crystal  symmetry  system  theory  remark  result
RuBi2O6  C2/m  Se substituting for Bi (8-fold site), 1 in 8  BEEF-vdW  -  density of states N(E) averaged over approximately EF ± 0.4 eV 0.408 states/eV per atom
AuCoS₂  R3̄m  -  PET-OMat-S (machine-learned potential)  -  formation energy -0.4 eV/atom
Fr₂KYBr₆  Fm3̄m  (110) slab, 12.4 Å thick film  HSE06  -  IP 7.0 eV
Sr₂CaBN₃  P4/mmm  -  SCAN+rVV10  doubtful: it includes the strain energy of another functional's geometry  formation energy -1.2 eV/atom